Computed values

formula & case & theory & remark & result \\
\hline
the reaction CH3CHCH2* → CH2CHCH2* + H* on Ir(100) & - & RPBE//rev-vdW-DF2 & - & E$_{a}$ from the adsorbed reactant 0.47 eV; energy of the activated complex relative to the reactant in the gas phase -0.22 eV \\
the reaction Ru(cymene)(chd)* → Ru(chd)* + cymene* on Ru(10-15) precovered with 5.9 NH per nm² & 1.69 nm² cell, chd: 1,3-cyclohexadiene, cymene: p-cymene & RPBE//rev-vdW-DF2 & the layer rearranges into a higher form than its reference, and a lower one may exist; an adsorbate's ring lies on the surface, and has nearly left its metal; an adsorbed state may be short-lived; the barrier may be far too high, as the path may not begin at the reactant's lowest pose; the search may have missed a lower arrangement of the layer; the reactant is unbound in this method, so this means little & E$_{a}$ from the adsorbed reactant 0.74 eV \\
CH$_{3}$CH$_{2}$I* dissociation to C$_{2}$H$_{5}$* and I* on the Rh(111) surface at a Cp precoverage of 1.9 nm⁻² & surface cell area 1.57 nm² & rev-vdW-DF2 & this method missed its lab check on clean surfaces' barriers & E$_{a}$ from the adsorbed reactant 0.37 eV; E$_{a}$ of the reverse step, with the products adsorbed apart as the reference 1.69 eV \\
the reaction N2O* → NO* + N* on Mo(110) precovered with 2.7 CH2CHCH2 per nm² & 1.12 nm² cell & RPBE//rev-vdW-DF2 & an adsorbed state may be short-lived; it may split as it lands & E$_{a}$ from the adsorbed reactant 0.45 eV \\
the reaction SiCl4* → SiCl3* + Cl* on Ni/Si-terminated NiSi(111) precovered with 6.9 Cl per nm² & 1.16 nm² cell & RPBE//rev-vdW-DF2 & the saddle has no imaginary mode on a rigid slab; the saddle is mainly another motion than the bond's breaking; the reactant is unbound in this method, so this means little & E$_{a}$ from the adsorbed reactant 2.94 eV \\
the reaction Ru(acac)2(CO)2* → Ru(acac)(CO)2* + acac* on Al-terminated RuAl(100) & acac: acetylacetonate & RPBE//rev-vdW-DF2 & the barrier may be far too high, as the path may not begin at the reactant's lowest pose & E$_{a}$ from the adsorbed reactant 0.94 eV \\
the reaction COH* → CO* + H* on Al/Cu-terminated θ-CuAl2(101) & - & optB88-vdW//rev-vdW-DF2 & the same calculation in rev-vdW-DF2 missed its lab check & E$_{a}$ from the adsorbed reactant 0.51 eV \\
SiHF* → SiH* + F* on Co/Si-terminated CoSi$_{2}$(110) & - & r2SCAN+rVV10//rev-vdW-DF2 & the same calculation in rev-vdW-DF2 missed its lab check & E$_{a}$ from the adsorbed reactant 0.71 eV \\